Computed values

crystal  system  theory  remark  transition-state energy relative to the adsorbed state [eV]  relative energy of the transition state (zero = separated reactants) [eV]  activation energy of the reverse reaction starting from the adsorbed products [eV]  energetic span of the reaction path, desorption included (largest rise from any state to a later one) [eV]
hydroxylated α-cristobalite SiO2(101) with 4.9 single silanols per nm²  reaction O-H* + SiMe3(NMe2) → O-SiMe3* + HNMe2 (first ligand exchange), periodic surface cell, 1.63 nm²  HSE06-D3(BJ)//r2SCAN+rVV10  r2SCAN+rVV10 missed its lab check on barriers  0.65  -0.40  1.49  0.82